Na2Si2O5 (#37)
functional: r2SCAN+rVV10
EST (hole): 1.09 eV
depth of the in-gap state of the self-trapped hole: 2.59 eV